Computed values

CaO₆Ti₂Zn [#123] by rigid-ion Morse (force field) => modulus of rigidity (Hill average) 100.3 GPa, E_Hill 251.9 GPa, elastic constant C11 283.7 GPa, elastic constant C12 116.4 GPa, elastic constant C13 114.4 GPa, elastic constant C33 285.2 GPa
MoO₉W₂ [#164] by CHGNet 0.3.0 (machine-learned potential) => modulus of rigidity (Hill average) 88.53 GPa, E_Hill 229.9 GPa, elastic constant C11 302.0 GPa, elastic constant C12 108.0 GPa, elastic constant C13 159.1 GPa, elastic constant C33 254.9 GPa